Calculated properties

AuSiP (R3m) was studied in r2SCAN shifted to the HSE06 gap, where its zero-frequency electronic refractive index equals 3.40, its electronic dielectric constant equals 11.5, its 589 nm refractive index equals 3.93, its long-wavelength birefringence equals 0.120, its birefringence at 589 nm equals 0.038 and its direct optical absorption onset E_onset at 1 μm⁻¹ equals 1.64 eV.
TeOF2 (Pnna) was studied in r2SCAN+rVV10 shifted to the HSE06 gap, where its zero-frequency electronic refractive index equals 1.75, its electronic dielectric constant equals 3.07, its 589 nm refractive index equals 1.79, its long-wavelength birefringence equals 0.089, its birefringence at 589 nm equals 0.102 and its Abbe number (νd) equals 28.
Rb3UPu3S8 (R-3m) was studied in r2SCAN+rVV10 shifted to the HSE06 gap, where its zero-frequency electronic refractive index equals 2.21, its electronic dielectric constant equals 4.86, its 589 nm refractive index equals 2.44, its long-wavelength birefringence equals 0.327, its birefringence at 589 nm equals 0.586 and its direct optical absorption onset E_onset at 1 μm⁻¹ equals 2.28 eV.
Within r2SCAN shifted to the HSE06 gap, NpTaO4 (P2/c) is found to have a zero-frequency electronic refractive index of 2.32, an electronic dielectric constant of 5.39, a 589 nm refractive index of 2.69, a long-wavelength birefringence of 0.158, a birefringence at 589 nm of 0.291 and a direct optical absorption onset E_onset at 1 μm⁻¹ of 2.25 eV.
Within r2SCAN shifted to the HSE06 gap + SOC, PbPa2Se6 (P-31m) is found to have a zero-frequency electronic refractive index of 2.97, an electronic dielectric constant of 8.82, a 589 nm refractive index of 3.62, a long-wavelength birefringence of 0.140, a birefringence at 589 nm of 0.423 and a direct optical absorption onset E_onset at 1 μm⁻¹ of 1.43 eV.
NH4AlBr4 (I41/a) was studied in r2SCAN+rVV10 shifted to the HSE06 gap, where its zero-frequency electronic refractive index equals 1.72, its electronic dielectric constant equals 2.95, its 589 nm refractive index equals 1.74, its long-wavelength birefringence equals 0.022, its birefringence at 589 nm equals 0.024 and its Abbe number (νd) equals 38.
NH4NO3 (P-421m) was studied in r2SCAN+rVV10 shifted to the HSE06 gap, where its zero-frequency electronic refractive index equals 1.60, its electronic dielectric constant equals 2.57, its 589 nm refractive index equals 1.62, its long-wavelength birefringence equals 0.149, its birefringence at 589 nm equals 0.159 and its Abbe number (νd) equals 45. When it is measured, the refractive index is 1.585 (tetragonal, at 589 nm, greatest principal value).
Within r2SCAN+rVV10 shifted to the HSE06 gap, PON3H6 (P21/c) is found to have a zero-frequency electronic refractive index of 1.59, an electronic dielectric constant of 2.53, a 589 nm refractive index of 1.60, a long-wavelength birefringence of 0.058, a birefringence at 589 nm of 0.060 and an Abbe number (νd) of 69.
Within r2SCAN+U+rVV10 shifted to the HSE06 gap, Tl4VBr7 (C2/m) is found to have a zero-frequency electronic refractive index of 2.19, an electronic dielectric constant of 4.80, a 589 nm refractive index of 2.30, a long-wavelength birefringence of 0.115, a birefringence at 589 nm of 0.152 and a direct optical absorption onset E_onset at 1 μm⁻¹ of 1.84 eV.
Within r2SCAN+rVV10 shifted to the HSE06 gap, Tl2PuBrCl4 (R-3m) is found to have a zero-frequency electronic refractive index of 1.92, an electronic dielectric constant of 3.69, a 589 nm refractive index of 1.96, a long-wavelength birefringence of 0.018, a birefringence at 589 nm of 0.019 and an Abbe number (νd) of 30.
Rb4HCl2F (P2/m) was studied in r2SCAN+rVV10 shifted to the HSE06 gap, where its zero-frequency electronic refractive index equals 1.55, its electronic dielectric constant equals 2.41, its 589 nm refractive index equals 1.57, its long-wavelength birefringence equals 0.008, its birefringence at 589 nm equals 0.009 and its Abbe number (νd) equals 39.
Within r2SCAN+rVV10 shifted to the HSE06 gap, Na4SnTe4 (P212121) is found to have a zero-frequency electronic refractive index of 2.49, an electronic dielectric constant of 6.20, a 589 nm refractive index of 2.96, a long-wavelength birefringence of 0.014, a birefringence at 589 nm of 0.065 and a direct optical absorption onset E_onset at 1 μm⁻¹ of 2.07 eV.
ZnFeP2O7 (P-1) was studied in r2SCAN+U shifted to the HSE06 gap, where its zero-frequency electronic refractive index equals 1.70, its electronic dielectric constant equals 2.90, its 589 nm refractive index equals 1.72, its long-wavelength birefringence equals 0.034, its birefringence at 589 nm equals 0.036 and its Abbe number (νd) equals 57.
Cs2NaLi3As2 (Pm) was studied in r2SCAN+rVV10 shifted to the HSE06 gap, where its zero-frequency electronic refractive index equals 2.45, its electronic dielectric constant equals 6.02, its 589 nm refractive index equals 2.96, its long-wavelength birefringence equals 0.151, its birefringence at 589 nm equals 0.583 and its direct optical absorption onset E_onset at 1 μm⁻¹ equals 1.69 eV.
Cs2ZrSe3 (Cmcm) was studied in r2SCAN+rVV10 shifted to the HSE06 gap, where its zero-frequency electronic refractive index equals 2.23, its electronic dielectric constant equals 4.95, its 589 nm refractive index equals 2.59, its long-wavelength birefringence equals 0.199, its birefringence at 589 nm equals 0.811 and its direct optical absorption onset E_onset at 1 μm⁻¹ equals 2.15 eV.
Within r2SCAN shifted to the HSE06 gap, YAB (YAl3(BO3)4) (R32) is found to have a zero-frequency electronic refractive index of 1.71, an electronic dielectric constant of 2.94, a 589 nm refractive index of 1.73, a long-wavelength birefringence of 0.059, a birefringence at 589 nm of 0.061 and an Abbe number (νd) of 79. In experiments on YAl3(BO3)4 (R32), the refractive index is 1.7553 (at 1064 nm, in the basal plane) and the size of the birefringence is 0.068 (single crystal, at 1064 nm).
Sr2HoCu2GaO7 (Ima2) was studied in r2SCAN shifted to the HSE06 gap, where its zero-frequency electronic refractive index equals 2.10, its electronic dielectric constant equals 4.43, its 589 nm refractive index equals 2.23, its long-wavelength birefringence equals 0.314, its birefringence at 589 nm equals 0.438 and its Abbe number (νd) equals 10.
Ba2Bi2Si4O13 (C2/c) was studied in r2SCAN shifted to the HSE06 gap + SOC, where its zero-frequency electronic refractive index equals 1.87, its electronic dielectric constant equals 3.49, its 589 nm refractive index equals 1.91, its long-wavelength birefringence equals 0.046, its birefringence at 589 nm equals 0.052 and its Abbe number (νd) equals 31.
CaMg(TeO3)2 (C2/c) was studied in r2SCAN shifted to the HSE06 gap, where its zero-frequency electronic refractive index equals 1.84, its electronic dielectric constant equals 3.39, its 589 nm refractive index equals 1.88, its long-wavelength birefringence equals 0.094, its birefringence at 589 nm equals 0.104 and its Abbe number (νd) equals 28.
Ba3AgUS6 (R-3c) was studied in r2SCAN+rVV10 shifted to the HSE06 gap, where its zero-frequency electronic refractive index equals 2.37, its electronic dielectric constant equals 5.60, its 589 nm refractive index equals 2.54, its long-wavelength birefringence equals 0.052, its birefringence at 589 nm equals 0.089 and its direct optical absorption onset E_onset at 1 μm⁻¹ equals 2.62 eV.
Within r2SCAN+U+rVV10 shifted to the HSE06 gap, CsCd2VCl8 (P-1) is found to have a zero-frequency electronic refractive index of 1.80, an electronic dielectric constant of 3.26, a 589 nm refractive index of 1.85, a long-wavelength birefringence of 0.073, a birefringence at 589 nm of 0.090 and an Abbe number (νd) of 24.
Within r2SCAN+rVV10 shifted to the HSE06 gap, C8H12FeK2N12 (R-3) is found to have a zero-frequency electronic refractive index of 1.66, an electronic dielectric constant of 2.75, a 589 nm refractive index of 1.68, a long-wavelength birefringence of 0.079, a birefringence at 589 nm of 0.082 and an Abbe number (νd) of 38.
Within r2SCAN+U+rVV10 shifted to the HSE06 gap, MnAl2I8 (C2/m) is found to have a zero-frequency electronic refractive index of 2.04, an electronic dielectric constant of 4.15, a 589 nm refractive index of 2.11, a long-wavelength birefringence of 0.074, a birefringence at 589 nm of 0.088 and an Abbe number (νd) of 20.
Within r2SCAN shifted to the HSE06 gap, Ba2YbCmO6 (Fm-3m) is found to have a zero-frequency electronic refractive index of 4.95, an electronic dielectric constant of 24.5, a direct optical absorption onset E_onset at 1 μm⁻¹ of 0.76 eV, a calculated absorption onset relative to the band gap of 0.01 eV, a direct optical absorption onset E_onset at 10 μm⁻¹ of 0.77 eV and an α at 589 nm (direct transitions only) of 40 per μm.
SrCaSn (P-62m) was studied in r2SCAN shifted to the HSE06 gap, where its zero-frequency electronic refractive index equals 4.19, its electronic dielectric constant equals 17.6, its 589 nm refractive index equals 3.49, its long-wavelength birefringence equals 1.084, its birefringence at 589 nm equals 0.629 and its direct optical absorption onset E_onset at 1 μm⁻¹ equals 0.31 eV.
Rb2Y2Se3S (P3m1) was studied in r2SCAN+rVV10 shifted to the HSE06 gap, where its zero-frequency electronic refractive index equals 2.22, its electronic dielectric constant equals 4.93, its 589 nm refractive index equals 2.34, its long-wavelength birefringence equals 0.085, its birefringence at 589 nm equals 0.115 and its Abbe number (νd) equals 13.
MgCd4Te5 (R3m) was studied in r2SCAN+rVV10 shifted to the HSE06 gap, where its zero-frequency electronic refractive index equals 2.59, its electronic dielectric constant equals 6.70, its 589 nm refractive index equals 2.92, its long-wavelength birefringence equals 0.008, its birefringence at 589 nm equals 0.011 and its direct optical absorption onset E_onset at 1 μm⁻¹ equals 1.84 eV.
Within r2SCAN+rVV10 shifted to the HSE06 gap, C16H10ClNO2 (P-1) is found to have a zero-frequency electronic refractive index of 1.88, an electronic dielectric constant of 3.55, a 589 nm refractive index of 1.97, a long-wavelength birefringence of 0.483, a birefringence at 589 nm of 0.580 and an Abbe number (νd) of 12.
Within r2SCAN+rVV10 shifted to the HSE06 gap, CsEuBrCl2 (P4/mbm) is found to have a zero-frequency electronic refractive index of 1.68, an electronic dielectric constant of 2.82, a 589 nm refractive index of 1.72, a long-wavelength birefringence of 0.024, a birefringence at 589 nm of 0.030 and an Abbe number (νd) of 23.
V2Te2O7F2 (P-1) was studied in r2SCAN+U+rVV10 shifted to the HSE06 gap, where its zero-frequency electronic refractive index equals 2.04, its electronic dielectric constant equals 4.16, its 589 nm refractive index equals 2.09, its long-wavelength birefringence equals 0.251, its birefringence at 589 nm equals 0.269 and its Abbe number (νd) equals 29.
ordered RbSe0.5S0.5 (Cmcm) was studied in r2SCAN+rVV10 shifted to the HSE06 gap, where its zero-frequency electronic refractive index equals 1.88, its electronic dielectric constant equals 3.54, its 589 nm refractive index equals 1.97, its long-wavelength birefringence equals 0.254, its birefringence at 589 nm equals 0.303 and its direct optical absorption onset E_onset at 1 μm⁻¹ equals 2.47 eV.
C9H3Cl3N4O5 (P21) was studied in r2SCAN+rVV10 shifted to the HSE06 gap, where its zero-frequency electronic refractive index equals 1.82, its electronic dielectric constant equals 3.32, its 589 nm refractive index equals 1.88, its long-wavelength birefringence equals 0.253, its birefringence at 589 nm equals 0.288 and its Abbe number (νd) equals 19.